With r²SCAN, we obtain for monoclinic Sr2CaPbTe4 (space group P2/m) a softest optical mode frequency at q = 0 (negative if unstable) of 41.11 1/cm, an average high-frequency dielectric constant of 7.013 and an isotropically averaged refractive index n(λ → ∞) of 2.648. Calculations on tetragonal CuGa3P2S2 (space group P-4m2) with GGA-PBEsol yield a V/N of 19.2 Å^3/atom. With GGA-PBEsol, we obtain for orthorhombic TiNb2WP4 (space group Pmm2) (remark: doubtful) an electron-phonon mass enhancement parameter λ of 0.092 and an electron mean free path λ (300 K) of 18.14 nm. With TASK, we obtain for monoclinic Sr2CdPAs (space group P2_1/m) an average electron effective mass of 0.35 mₑ. Calculations on tetragonal CaMgPt2Al (space group I-4m2) with optPBE-vdW (remark: without LO-TO splitting) yield a highest-frequency Γ mode without LO–TO splitting of 328 1/cm. Calculations on monoclinic Na3EuBi2S6 (space group C2/m) with BEEF-vdW yield a density of states within about 0.4 eV of the Fermi energy of 0.735 states/eV per atom, a degree of spin polarisation around E_F of 71.25 % and a maximum atom-resolved spin moment of 6.290 Bohr magnetons. With GGA-PBEsol, we obtain for tetragonal Mg2Y (space group I4/mmm) a unit cell dimension a of 3.356 angstrom, a lattice parameter c of 13.48 angstrom, a ρ_calc of 3.008 g/cm³ and a ⟨d_NN⟩ of 3.208 angstrom. With r²SCAN, we obtain for tetragonal MgY2ScC (space group P4/mmm) a V/N of 23.0 Å^3/atom.